gas-phase dissociative ionization e⁻ + NiCl2(py) → NiCl2⁺ + pyridine + 2 e⁻, py: pyridine | ωB97M-V//ωB97X-D3(BJ) (remark: not checked against measurements; a ground state's spin is unsure; spin-contaminated) | 0 K thermochemical threshold energy: 12.77 eV
tetragonal (P42/nmc) HfO2 with Nd on 18.8% of the cation sites and compensating vacancies on 4.69% of the O sites, stress-free, one quasi-random Hf26Nd6O61 cell | GGA-PBEsol (remark: the same calculation in r2SCAN+rVV10 missed its lab check; the tetragonal cell is distorted, and is tetragonal only on average; nearer to cubic than to tetragonal) | tr(ε^S)/3 (static, relative): 31.7 | smallest principal component of the clamped static dielectric tensor: 27.4 | intermediate principal clamped static permittivity ε^S: 31.2 | largest principal static dielectric constant at fixed strain: 36.7
amorphous Ga-Zn-O with Ga:Zn = 1:2, Zn atom (neighbours O at 1.87, 1.91 and 1.92 Å; nearest metal Ga at 2.84 Å; 2.53 Å from the defect) at an O vacancy holding one H (charge 0; as H on metal; the missing O was bonded to 2 Ga and 1 Zn; nearest metals Zn at 1.9 Å, Ga at 2.0 Å, Ga at 2.0 Å, Zn at 2.5 Å and Ga at 3.3 Å) | r²SCAN (remark: not checked against measurements; a learned potential made the glass; it may ionize in a larger cell; the isotropic part lacks core polarization; this form is never the stable one in HSE06) | ⁶⁷Zn isotropic hyperfine parameter A_iso: 50.3 MHz | ⁶⁷Zn hyperfine coupling Axx (smallest-magnitude principal value): 43.1 MHz | ⁶⁷Zn HFC tensor principal value of intermediate magnitude: 44.2 MHz | principal ⁶⁷Zn HFCC (largest in magnitude): 63.8 MHz
first transition state in the aqueous oxidation of the Si-H bond of Si(OSiH3)3-H (a cluster model of silicon's native oxide) by HOCl, 3 further explicit waters, etchant at 1 mol/L, multistep oxidation; at this point: Si-O forms and H transfer | ωB97M-V/SMD//B3LYP-D4 | Si–H(leaving group) Wiberg bond index: 0.83 | net atomic charge of the silicon centre from intrinsic atomic orbitals: 1.61 e | net atomic charge of the leaving H from IAO population analysis: -0.21 e | WBI of the forming Si–O bond: 0.28
gaseous CuCl(OH)⁺, triplet, cation of: chloro(hydroxo)copper | ωB97X-D3(BJ) (remark: a ground state's spin is unsure) | q_Hirshfeld(Cu): 0.68 e | q_Hirshfeld(Cl): 0.15 e | Hirshfeld partial charge of the OH fragment: 0.16 e | spin population (Hirshfeld) of the copper atom: 0.43 | spin population (Hirshfeld) of the chlorine atom: 0.74 | Hirshfeld spin population on the hydroxo ligand: 0.83
zinc-blende SiGe [F-43m], vacancy on the germanium sublattice, atomically ordered alloy, net magnetization 1 μB/cell (q = -1), 2 μB/cell (q = -2) | HISS + one-dimensional multiphonon theory with HSE06 coupling (remark: the same atoms are lower as another defect; the spin is unsure; a lower electronic state was found; from an extrapolated curve; other routes probably dominate; such values missed their lab check badly, and real capture can be far faster) | hole-capture cross section of the -2 charge state at room temperature, direct multiphonon process: 1.1e-24 cm²
MoO2Br on β-Mo2N(001) with both Mo and N atoms in the terminating layer | r²SCAN+rVV10//rev-vdW-DF2 (remark: the same calculation in rev-vdW-DF2 missed its lab check on binding energies) | free energy of adsorption with harmonic vibrational contributions at 200 °C and 10 Pa: -4.31 eV | free energy of adsorption with harmonic vibrational contributions at 300 °C and 10 Pa: -4.00 eV | free energy of adsorption with harmonic vibrational contributions at 400 °C and 10 Pa: -3.70 eV
*N2H4 → *NH2NH + *H on Mo(110) predosed with chlorine to 8.9 atoms nm⁻², lateral cell area: 1.12 nm² | harmonic transition-state theory on r²SCAN+rVV10//rev-vdW-DF2 (remark: the same calculation in rev-vdW-DF2 missed its lab check on clean surfaces' barriers; the layer rearranges into a higher form than its reference, and a lower one may exist; the barrier may be too high, as the path starts above the reactants' lowest state) | log₁₀ of the forward rate constant kf (s⁻¹) at 200 °C: 5.2 | log₁₀ of the forward rate constant kf (s⁻¹) at 300 °C: 6.6 | log₁₀ of the forward rate constant kf (s⁻¹) at 400 °C: 7.6 | lg(k_rev/s⁻¹) at 300 °C, site-normalised, unit coverages: -0.7
amorphous InGaZnO_x (In/Ga/Zn molar ratio 4/2/3), In atom (bonded to 6 O; 3.28 Å from the defect) at interstitial H (charge -1; as a hydroxyl; nearest metals In at 2.4 Å, In at 2.5 Å, Ga at 2.9 Å, Ga at 2.9 Å and In at 3.1 Å) | HSE06 on r²SCAN geometries (remark: such values missed their lab check, which had only other elements; a learned potential made the glass; it may ionize in a larger cell; metals trap two of the electrons, and in HSE06 such forms are almost never as stable as charge +1; includes a lasting rearrangement of the glass) | ¹¹⁵In quadrupole coupling C_Q (eQV_zz/h): 208 MHz
the reaction CF3C(O)CC(O)CF2O* → CF3C(O)CC(O)CFO* + F* on Cu(111) | rev-vdW-DF2 (remark: this method missed its lab check) | ETS − EIS, with the adsorbed reactant as initial state: 0.25 eV
short-circuited W(110)/Pca2_1-Hf0.5Zr0.5O2(001)/W(110) heterostructure, 8 cation planes thick, ordered alloy, bcc W strained to fit the film, abrupt single-domain model, polarization counted from cubic fluorite, with 1/2 F added for each outermost cation at its top interface, polarized away from the top interface, planes counted from the interface that the polarization points away from | r²SCAN+rVV10 (remark: not checked against measurements) | layer-resolved density of states at EF for cation layer 1: 0.054 per eV per cation | layer-resolved density of states at EF for cation layer 2: 0.0026 per eV per cation | layer-resolved density of states at EF for cation layer 3: 0.00018 per eV per cation | layer-resolved density of states at EF for cation layer 4: 1.5e-05 per eV per cation | layer-resolved density of states at EF for cation layer 5: 4.9e-05 per eV per cation | layer-resolved density of states at EF for cation layer 6: 0.00057 per eV per cation
N2H4* → 2 NH2* on O-precovered Ru(0001) (11.8 O/nm²), slab area 1.02 × 10⁻¹⁴ cm² per cell | r²SCAN+rVV10//rev-vdW-DF2 (remark: not checked against measurements) | ΔE of reaction with adsorbates at infinite separation: -1.05 eV